When a 2D slab of trigonal CdSiS3 in P3m1 (2L) is calculated with PBEsol+D3+SOC (remark: doubtful), the work function Φ is 4.98 eV.
When a (010)-oriented orthorhombic IrCu2Al3 surface in Cmmm (slab thickness = 12.5 Å) is calculated with r2SCAN, the work function Φ is 4.86 eV.
When a (11-20)-oriented hexagonal BaSn5 surface in P6/mmm (slab thickness = 5.3 Å) is calculated with PBEsol (remark: doubtful), the work function Φ is 3.50 eV.
We ran r2SCAN on a 2D slab of orthorhombic TbLaTe6 in Amm2 (layer count 1) (remark: not the ground state; doubtful) and found that its work function Φ is 4.97 eV.
We ran PBEsol on the (10-10) surface of Zr2VN3 in P-3m1 (8.1 Å film) (remark: doubtful) and found that its work function Φ is 3.39 eV.
When a (110)-oriented zinc-blende BAs surface (slab thickness = 5.1 Å) is calculated with PBE+D3(BJ), the work function Φ is 5.48 eV.
We ran r2SCAN on a (100)-oriented orthorhombic CoFe surface in Cmmm (slab thickness = 7.1 Å) and found that its work function Φ is 3.75 eV.
We ran PBEsol on a (10-10)-oriented trigonal InAlAs2 surface in P-3m1 (slab thickness = 6.7 Å) and found that its work function Φ is 5.06 eV.